{"compound": "surface step HI* + F* → HF* + I* on an Ru(0001) slab carrying 11.8 preadsorbed F atoms per nm²", "system": "slab cell with a surface area of 1.02 nm²", "method": "optB88-vdW//rev-vdW-DF2", "remark": "the same calculation in rev-vdW-DF2 missed its lab check on clean surfaces' barriers; the barrier may be far too high, as the top wasn't joined to the reactant; a lower path, on which other bonds change too, may exist; no saddle, as the path falls straight to the products", "maximum energy along the proposed reaction path, relative to the separately adsorbed reactants [eV]": 0.35}
{"compound": "reaction ScCl3* + SiH3* → ScCl2* + SiH3Cl* on Sc/Si-terminated ScSi(010) (axes c < a < b)", "method": "optB88-vdW//rev-vdW-DF2", "remark": "the same calculation in rev-vdW-DF2 missed its lab check; no saddle was found on the path", "maximum energy along the proposed reaction path, relative to the separately adsorbed reactants [eV]": 2.47}